According to r²SCAN, the (001) facet of PdTiZr (Amm2) has a H adsorption energy (r2SCAN) of -1.28 eV, a *OH adsorption energy ΔE from r2SCAN of -2.972 eV and a r2SCAN adsorption energy of H relative to that of OH of 1.70 eV.